Calculated properties

compound	space group	system	theory	remark	result
orthorhombic Si4CSn3	Pmm2	(001)-plane biaxial strain: +2%, cell clamped out of plane	HSE06	-	D(E) averaged from about 0.2 eV below to about 0.2 eV above E_F 0.036 states/eV per atom
tetragonal Pt6AgAu	P4/mmm	(001)-plane biaxial strain: +3%, cell clamped out of plane	r2SCAN-L	-	D(E) averaged from about 0.2 eV below to about 0.2 eV above E_F 1.033 states/eV per atom; average in-plane stress (σ_xx + σ_yy)/2 (tensile > 0) 10.76 GPa
tetragonal Ga2Mg5Bi	I4/mmm	-	LDA	-	D(E) averaged from about 0.2 eV below to about 0.2 eV above E_F 0.404 states/eV per atom
trigonal SrCaAu2Pb2	P-3m1	same cell size and shape as SrCaAu2Sn2	LDA	-	D(E) averaged from about 0.2 eV below to about 0.2 eV above E_F 0.330 states/eV per atom
tetragonal Ti5WZn2	I4/mmm	-	LDA	-	D(E) averaged from about 0.2 eV below to about 0.2 eV above E_F 1.325 states/eV per atom
cubic PbTe	Pm-3m	-	TPSS	-	D(E) averaged from about 0.2 eV below to about 0.2 eV above E_F 0.615 states/eV per atom; Fermi-surface average of v_F 6.188 10⁵ m/s
hexagonal Ta6FeSb2	P-62m	-	HSE06	-	D(E) averaged from about 0.2 eV below to about 0.2 eV above E_F 0.433 states/eV per atom
CsCl-type RuGa	-	-0.75% isotropic strain within the (001) plane	LDA	-	D(E) averaged from about 0.2 eV below to about 0.2 eV above E_F 0.881 states/eV per atom; Fermi-surface average of v_F 4.899 10⁵ m/s
tetragonal YC2	I4/mmm	-2% uniaxial strain along [110]	LDA	-	D(E) averaged from about 0.2 eV below to about 0.2 eV above E_F 0.237 states/eV per atom; Fermi-surface average of v_F 9.886 10⁵ m/s; strain-induced change in total energy 4.283 meV per atom; uniaxial stress (tension positive) -5.439 GPa
cubic MgHfNi4	F-43m	(001)-plane biaxial strain: -3.6%, cell clamped out of plane	r2SCAN	-	D(E) averaged from about 0.2 eV below to about 0.2 eV above E_F 0.592 states/eV per atom; strain-induced change in total energy 45.13 meV per atom; average in-plane stress (σ_xx + σ_yy)/2 (tensile > 0) -16.73 GPa
delta-TaN	Fm-3m	-	optB88-vdW	-	D(E) averaged from about 0.2 eV below to about 0.2 eV above E_F 0.428 states/eV per atom; Fermi-surface average of v_F 9.600 10⁵ m/s
trigonal Ga2B2N3As	P3m1	-	OFR2	-	D(E) averaged from about 0.2 eV below to about 0.2 eV above E_F 0.222 states/eV per atom
trigonal GeC	P3m1	same cell size and shape as SiC	r2SCAN	-	D(E) averaged from about 0.2 eV below to about 0.2 eV above E_F 0.220 states/eV per atom
orthorhombic SnPb3	Pmmn	same cell size and shape as GePb3	HSE06	-	D(E) averaged from about 0.2 eV below to about 0.2 eV above E_F 0.137 states/eV per atom
orthorhombic AuTaS3	Cmcm	at p = 16 GPa	HSE06	-	D(E) averaged from about 0.2 eV below to about 0.2 eV above E_F 0.032 states/eV per atom
tetragonal ZrV5Cr2	I4/mmm	-	HSE06	-	D(E) averaged from about 0.2 eV below to about 0.2 eV above E_F 1.189 states/eV per atom
cubic BaSrCaRuO6	F-43m	-	r2SCAN+rVV10	not the ground state	D(E) averaged from about 0.2 eV below to about 0.2 eV above E_F 0.434 states/eV per atom; spin polarization ratio near the Fermi energy 100 %; maximum spin magnetic moment on a single atom 1.201 Bohr magnetons
CsCl-type SnTe	-	-	WC	-	D(E) averaged from about 0.2 eV below to about 0.2 eV above E_F 0.699 states/eV per atom; Fermi-surface average of v_F 8.123 10⁵ m/s
orthorhombic WRu3	Imm2	-	WC	-	D(E) averaged from about 0.2 eV below to about 0.2 eV above E_F 0.822 states/eV per atom; Fermi-surface average of v_F 4.798 10⁵ m/s
rhombohedral Cd3SnSeTe3	R3m	same cell size and shape as Mg3SnSeTe3	PBEsol	-	D(E) averaged from about 0.2 eV below to about 0.2 eV above E_F 0.189 states/eV per atom
tetragonal La2Ru2SnSi	P4mm	-	revTPSS	-	D(E) averaged from about 0.2 eV below to about 0.2 eV above E_F 0.821 states/eV per atom
hexagonal ReIr3	P63/mmc	-	HSE06	doubtful	D(E) averaged from about 0.2 eV below to about 0.2 eV above E_F 0.789 states/eV per atom
tetragonal LaCuZnGe2	I-4m2	-	r2SCAN	-	D(E) averaged from about 0.2 eV below to about 0.2 eV above E_F 0.363 states/eV per atom
rhombohedral Fe3AlN4	R3m	+2.4% isotropic strain within the (0001) plane	PBEsol	-	D(E) averaged from about 0.2 eV below to about 0.2 eV above E_F 0.657 states/eV per atom; maximum spin magnetic moment on a single atom 0.000 Bohr magnetons; average in-plane stress (σ_xx + σ_yy)/2 (tensile > 0) 10.47 GPa; spin polarization ratio near the Fermi energy -1.98 %